| Compound | Space group | Case | Method | Remark | Result |
|---|---|---|---|---|---|
| CuFeSe2 | P4/nmm | copper-site cobalt, x_Co = 25% | DFT-LDA | - | density of states within about 0.4 eV of the Fermi level 0.890 states/eV per atom; spin polarisation near the Fermi level -14.60 %; net spin moment of the cell 2.715 μB; largest spin moment on one atom 1.570 μB |
| NbWS2Se2 | Pmm2 | - | DFT-LDA | doubtful | density of states within about 0.4 eV of the Fermi level 0.441 states/eV per atom |
| Ti3Ta3Al2C4 | P-3m1 | neutral titanium vacancy (3-fold site), 48-atom supercell | DFT (PBEsol) | - | density of states within about 0.4 eV of the Fermi level 0.359 states/eV per atom |
| ordered NbAs0.5P0.5 | Imm2 | arsenic-site selenium, x_Se = 20% | DFT (PBEsol) | - | density of states within about 0.4 eV of the Fermi level 0.274 states/eV per atom |
| IrPdSi2 (100) surface | Pmn21 | film thickness 5.3 Å | DFT (PBEsol) | - | density of states within about 0.4 eV of the Fermi level 0.385 states/eV per atom |
| ullmannite-type PdSbTe | - | - | revTPSS | - | density of states within about 0.4 eV of the Fermi level 0.444 states/eV per atom |
| ordered Si2.5Ge0.5C2 | Cm | neutral copper interstitial, 30-atom supercell | WC | - | density of states within about 0.4 eV of the Fermi level 0.076 states/eV per atom |
| Fe6CoPt | P4/mmm | cobalt-site gold, 1 in every 4 substituted | DFT (PBEsol) | - | density of states within about 0.4 eV of the Fermi level 0.828 states/eV per atom; spin polarisation near the Fermi level -42.27 %; net spin moment of the cell 70.92 μB; largest spin moment on one atom 2.705 μB |